{"compound": "an O vacancy near the interface of amorphous SiO2 on amorphous InGaZnO4 (model 2)", "system": "0.5 Å into the amorphous InGaZnO4 from interface 1, at a site bonded to 1 In + 1 Si + 1 Zn", "method": "r2SCAN meta-GGA", "remark": "one site in one model; one charge is only metastable; the glass itself may hold the carrier; includes a wider rearrangement of the stack; not converged with the cell's size; a lower structure may be missing; the same calculation in HSE06 missed its lab check", "trap energy ET − EV for the +2/+1 transition, with respect to the a-InGaZnO4 valence band [eV]": 2.15, "trap energy ET − EV for the +2/0 transition, with respect to the a-InGaZnO4 valence band [eV]": 1.91}